Computed values

* α-cristobalite SiO2(101) with 4.9 single silanols per nm², reaction O-Sb(NMe2)2* + H → O-Sb(NMe2)(NMeCH2)* + H2 (hydrogen abstraction by a radical; following O-H* + Sb(NMe2)3 → O-Sb(NMe2)2* + HNMe2; the grafted Sb is bonded to one O of the surface), 1.63 nm² cell: HSE06-D3(BJ)//r²SCAN+rVV10 (remark: not checked against measurements) adsorption energy prior to reaction, negative for binding 0.05 eV, overall reaction energy, from separated reactants to separated products -0.46 eV, E(adsorbed products) − E(separated reactants), before desorption -0.53 eV, desorption energy of the gaseous product 0.07 eV
* Ge(100)-(2×1) with one SH and one H per dimer, all SH on the same side of the dimer row, reaction S-H* + AlMe3 → S-AlMe2* + CH4 (first ligand exchange), periodic surface cell, 1.28 nm²: r²SCAN+rVV10 (remark: not checked against measurements) adsorption energy prior to reaction, negative for binding -0.83 eV, overall reaction energy, from separated reactants to separated products -2.10 eV, energy of the separated products relative to the separated reactants, at the best site found -2.15 eV, E(adsorbed products) − E(separated reactants), before desorption -2.25 eV, desorption energy of the gaseous product 0.15 eV